{"formula": "NH2NH adsorbed on Ir(111) precovered with 1.9 (MeCp) per nm²", "case": "1.61 nm² cell", "xc": "rev-vdW-DF2", "d(N_ads–Ir_surf), shortest [Å]": 2.11, "N–H bond distance in the adsorbate [Å]": 1.03, "d_N–N of the adsorbed species [Å]": 1.45}